Computed values

1. Cu2CdSnTe2S2 (Fmm2): r²SCAN+rVV10 rms displacement u<sub>rms</sub> of Cu along [100] at T = 298 K 0.143 Å, root-mean-square displacement of copper atoms along b at 298 K 0.140 Å, rms displacement of Cu along c at 298 K 0.146 Å, rms displacement u<sub>rms</sub> of Cd along [100] at T = 298 K 0.135 Å, root-mean-square displacement of cadmium atoms along b at 298 K 0.137 Å, rms displacement of Cd along c at 298 K 0.136 Å
2. La4Ti3O12 (R-3): r2SCAN a-axis thermal pressure coefficient at 300 K 4.5 MPa/K, ∂P<sub>b</sub>/∂T at constant strain at 300 K 4.5 MPa/K, thermal pressure coefficient along the c axis at 300 K 5.6 MPa/K
3. TiVPt<sub>2</sub> (P4/mmm, No. 123): r2SCAN EFG tensor eigenvalue V<sub>zz</sub> for Pt -7.17 ×10²¹ V/m², EFG asymmetry parameter η at the Pt site 0.36
4. SrIrGa (P-6m2, No. 187), 193Ir Mössbauer parameters: r2SCAN Mössbauer quadrupole splitting of iridium 1.63 mm/s, EFG tensor eigenvalue V<sub>zz</sub> for Ir 10.5 ×10²¹ V/m², EFG asymmetry parameter η at the Ir site 0.00
5. KHPo (Pm, No. 6): r²SCAN+rVV10 luminous transmittance T<sub>lum</sub> for a 10 nm thin film 85 %
6. Y<sub>3</sub>Rh<sub>2</sub>AuZn<sub>3</sub> (P-62m, No. 189): r2SCAN unsigned quadrupole coupling constant (QCC) of Au 172 MHz, highest zero-field quadrupole resonance frequency of the Au nuclei 86.2 MHz
7. YbAl<sub>3</sub>CmO<sub>7</sub> (Cmm2, No. 35): r2SCAN Yb 4f orbital occupancy per atom 13.8
8. RbTlSnCl4 (I4mm): r²SCAN+rVV10 shifted to the HSE06 gap lowest photon energy with direct absorption coefficient α<sub>dir</sub> ≥ 10 μm⁻¹ 2.39 eV
9. Ba<sub>2</sub>Au<sub>2</sub>In (P4/mbm, No. 127): r2SCAN unsigned quadrupole coupling constant (QCC) of Au 349 MHz, highest zero-field quadrupole resonance frequency of the Au nuclei 179 MHz
10. CuAlTeS (Cc, No. 9): r2SCAN (remark: signs depend on the cell's orientation) nonlinear optical coefficient d<sub>13</sub> -14.6 pm/V, nonlinear optical coefficient d<sub>32</sub> 8.50 pm/V, nonlinear optical coefficient d<sub>12</sub> -8.44 pm/V, nonlinear optical coefficient d<sub>31</sub> -6.24 pm/V, nonlinear optical coefficient d<sub>11</sub> -4.05 pm/V, nonlinear optical coefficient d<sub>33</sub> 2.56 pm/V
11. Ga<sub>3</sub>O<sub>3</sub>(PO<sub>4</sub>) (R3m, No. 160), vanadium dopant on a Ga site, growth conditions giving the lowest defect formation energy: r²SCAN with HSE06 band edges energy of formation for net charge 0 with the electron chemical potential at the VBM 0.26 eV
12. Mg<sub>3</sub>IrAg<sub>2</sub>In<sub>3</sub> (P-62m, No. 189): r2SCAN unsigned quadrupole coupling constant (QCC) of Ir 61.0 MHz, highest zero-field quadrupole resonance frequency of the Ir nuclei 30.5 MHz, EFG tensor eigenvalue V<sub>zz</sub> for Ag 1.17 ×10²¹ V/m²
13. Ca<sub>2</sub>AuZn<sub>3</sub> (Fmmm, No. 69), 197Au Mössbauer parameters: r2SCAN Mössbauer quadrupole splitting of gold 2.80 mm/s, EFG tensor eigenvalue V<sub>zz</sub> for Au 26.4 ×10²¹ V/m², EFG asymmetry parameter η at the Au site 0.01
14. SrAl<sub>2</sub>GeO<sub>6</sub> (C2/c, No. 15), interstitial O: r²SCAN with HSE06 band edges zero-phonon transition energy for electron capture by the q = -1 defect 3.13 eV, reorganization energy for electron capture by the q = -1 defect 2.59 eV
15. Cu2InGaS4 (I-4): GW (G0W0 from r²SCAN) calculated smallest direct band-gap energy E<sub>g</sub>,dir 1.61 eV, calculated energy gap including spin-orbit interaction 1.60 eV, calculated direct gap E<sub>g</sub>,dir with spin-orbit coupling included 1.60 eV
16. AgGaCr<sub>4</sub>S<sub>8</sub> (F-43m, No. 216): r²SCAN with spin–orbit coupling orbital moment per Cr atom (M ∥ c) -0.017 μ_B